Calculated properties

[r²SCAN] Bi7Ru16TaO48 (space group No. 162): crystal density = 7.49 g cm⁻³, E_compound − E_competing phases = 58 meV per atom, atomisation energy per atom = 4.86 eV/atom
[r²SCAN] Ag5Cd8 (space group No. 217): crystal density = 9.51 g cm⁻³, E_compound − E_competing phases = -6 meV per atom, atomisation energy per atom = 1.83 eV/atom, D(EF) = 0.14 per eV per atom
[r²SCAN] Mn2FeReO6 (space group P21/c): crystal density = 7.13 g cm⁻³, E_compound − E_competing phases = 98 meV per atom, atomisation energy per atom = 5.32 eV/atom, D(EF) = 0.30 per eV per atom
[r²SCAN+rVV10] La3Ga4Ge4 (space group No. 10): crystal density = 6.43 g cm⁻³, E_compound − E_competing phases = 13 meV per atom, atomisation energy per atom = 4.44 eV/atom, D(EF) = 0.14 per eV per atom
[r²SCAN] eta2-CuAl: crystal density = 5.49 g cm⁻³, E_compound − E_competing phases = -13 meV per atom, atomisation energy per atom = 3.98 eV/atom, D(EF) = 0.19 per eV per atom [experiment: density = 5.31 g/cm³ (η)]
[r²SCAN] TlMo6S8 (space group R-3): crystal density = 5.82 g cm⁻³, E_compound − E_competing phases = 34 meV per atom, atomisation energy per atom = 4.72 eV/atom, D(EF) = 0.62 per eV per atom
[r²SCAN] Li4Zr3S8 (space group No. 213): crystal density = 3.19 g cm⁻³, E_compound − E_competing phases = 5 meV per atom, atomisation energy per atom = 4.87 eV/atom
[r²SCAN+U] VWO4 (space group No. 60): crystal density = 7.79 g cm⁻³, E_compound − E_competing phases = 51 meV per atom, D(EF) = 0.06 per eV per atom